underdense amorphous InGaZnO4 of density 5.24 g/cm³, O atom (bonded to 1 In, 2 Ga and 1 Zn; 3.07 Å from the defect) at interstitial H (charge -1; as a hydroxyl; nearest metals Zn at 2.5 Å, In at 2.7 Å, In at 2.9 Å, Zn at 3.0 Å and In at 3.4 Å) / LAK on r2SCAN geometries (remark: such values missed their lab check; a learned potential made the glass; the structure isn't a minimum in HSE06; it may ionize in a larger cell; metals trap two of the electrons, and in HSE06 such forms are almost never as stable as charge +1; the sign means little, as η is near 1) / C_Q(¹⁷O): 2.84 MHz